Calculated properties

With DFT (PBEsol), we obtain for intermetallic YCuZnGa2 in I4mm a N(E) within ~0.2 eV of EF of 0.392 states/eV per atom.

With MACE-MPA-0 (machine-learned potential), we obtain for intermetallic Ta3NbW2Ru2 in Pmm2 a lowest zone-centre optic mode frequency (negative when imaginary) of 109.1 cm^-1.

With hybrid DFT (HSE06), we obtain for Zr2Ni12Si7 (zirconium nickel silicide) in P-3 ((11-20) plane strained biaxially by -2.4%) a volume per atom of 12 Å³ per atom.

Calculations on Fe6CoPt2Ni in P4mm (at 2.5 GPa) with DFT (PBEsol) yield a volume per atom of 12 Å³ per atom.

Calculations on Zr3Pd4P4 in I-42m with DFT (PBEsol) yield a N(E) within ~0.4 eV of EF of 0.323 states/eV per atom.

Calculations on intermetallic Ni3In in Pm-3m with hybrid DFT (HSE06) yield a net magnetic moment μ of 0.3 μ_B/atom.

Calculations on Nb3Pt5 in P4/mmm with PBEsol+DMFT yield a max. long-lived d moment (PM state) of 0.147 Bohr magnetons, a max. d-shell μ_inst of 1.720 Bohr magnetons and a quasiparticle mass enhancement 1/Z of 1.064.

With DFT (PBEsol), we obtain for Hf4N2O5 in I4cm an average electron effective mass of 0.80 m_0.

Calculations on Ba4YSbO8 in Cmmm with DD-r2SCANH yield a computed direct band gap of 5.796 eV.

With hybrid DFT (HSE06), we obtain for ordered Cr3Sn0.5Si0.5 in P-3 a computed band-gap energy of 0.0 eV.

With DFT (PBEsol), we obtain for intermetallic TiNiZn5 in P4/mmm ((001) plane strained biaxially by +1.6%) a volume per atom of 14 Å³ per atom.

With v2-sregTM, we obtain for GaAlNBi in Pmn21 a N(E) within ~0.2 eV of EF of 0.295 states/eV per atom.

With DFT (LDA), we obtain for GaBSb2 in R3m a volume per atom of 22 Å³ per atom.

Calculations on intermetallic MoCr5AlGa in Pmm2 ((001) plane strained biaxially by +2.4%) with DFT (r2SCAN) yield a N(E) within ~0.2 eV of EF of 0.634 states/eV per atom, a strain-induced change in total energy of 18.88 meV/atom and a mean in-plane stress σ∥ (positive = tensile) of 9.810 GPa.

With PET-OMat-S (machine-learned potential), we obtain for Cd3HgSeTe3 in P3m1 a formation energy of -0.4 eV per atom.

With SOGGA, we obtain for TlUF6 (thallium uranium fluoride) in R-3 a volume per atom of 17 Å³ per atom.